Simulation summary

MACE-MPA-0 (machine-learned potential) predicts that Sn3CGe2 (I-4m2) has a B_0 of 71 GPa.
PBEsol gives Si3C (C2/m) ((001) plane strained biaxially by -1.5%) (remark: without LO-TO splitting) a highest-frequency Γ mode without LO–TO splitting of 755 cm⁻¹.
PBEsol gives InScY2O (P4/mmm) a resistivity–mean free path product in the basal plane of 13.81 10⁻¹⁶ Ω m², a ρλ figure of merit for c-axis transport of 14.80 10⁻¹⁶ Ω m², an isotropic Poisson ratio (VRH) of 0.252, a polycrystalline longitudinal sound velocity of 5.329 km s⁻¹, a speed of sound (shear waves, polycrystal) of 3.070 km s⁻¹ and an elastic Debye temperature θ_D of 375.4 K.
HSE06 gives KCu4S3 (P4/mmm) (remark: doubtful: the average over energy may be far from the value at the Fermi level itself, and can even change the other way) a D(E) averaged from about 0.2 eV below to about 0.2 eV above E_F of 0.335 states/eV per atom.
r2SCAN+SOC predicts that NbTaTiC3 (Imm2) has an atomic volume of 10.8 Å³ per atom.
PBEsol predicts that Ga2CoRh3 (P2/m) (remark: doubtful: it relaxed to a cell whose proportions differ from the given one's by over 8%) has a magnetization M of 0.46 Bohr magnetons per atom.
In experiments on unstrained NaF (Fm-3m), the band gap is 11.5 eV (approximate value). LDA (VWN) predicts that rocksalt NaF (Fm-3m) (+3% biaxial strain parallel to (111), zero out-of-plane strain) has a computed energy gap of 5.78 eV.
r²SCAN predicts that Al2SrS4 (I422) (remark: without LO-TO splitting) has a highest-frequency Γ mode without LO–TO splitting of 518 cm⁻¹.
N12 gives AlCuRuIr (F-43m) a D(E) averaged from about 0.2 eV below to about 0.2 eV above E_F of 1.182 states/eV per atom, a Fermi velocity averaged over the Fermi surface of 3.366 10⁵ m/s, a Voigt–Reuss–Hill shear modulus of 95.17 GPa, a polycrystalline Young's modulus (Hill) of 250.5 GPa, an elastic stiffness c11 of 294.7 GPa and an elastic stiffness c12 of 193.2 GPa.
r2SCAN+D3(BJ)-ATM gives ZnTi4 (I4/mmm) ((100) plane strained biaxially by +2.4%) a D(E) averaged from about 0.2 eV below to about 0.2 eV above E_F of 1.167 states/eV per atom, a strain energy per atom of 11.20 meV/atom and a mean in-plane stress σ_∥ (positive = tensile) of 4.636 GPa.
r²SCAN predicts that TaTlRa2O6 (Fm-3m) (remark: without LO-TO splitting) has a highest-frequency Γ mode without LO–TO splitting of 772 cm⁻¹.
PET-OMAD-S (machine-learned potential) predicts that Sr6S5Te (C2/m) (remark: without LO-TO splitting) has a highest-frequency Γ mode without LO–TO splitting of 242 cm⁻¹.
r2SCAN+D3(BJ) predicts that V3S5Se (P3m1) has a formation energy of -1.06 eV per atom.
r²SCAN predicts that WTi2C2 (R3m) has a formation energy of -0.76 eV per atom.
PBEsol predicts that Sn7Si (R3m) ((11-20) plane strained biaxially by -0.75%) has a D(E) averaged from about 0.2 eV below to about 0.2 eV above E_F of 0.076 states/eV per atom, a strain energy per atom of 0.972 meV/atom and a mean in-plane stress σ_∥ (positive = tensile) of -0.658 GPa.
mBEEF predicts that AlNiCo2 (P4/mmm) (ε_[110] = -1%, uniaxial) has an atomic volume of 11.1 Å³ per atom.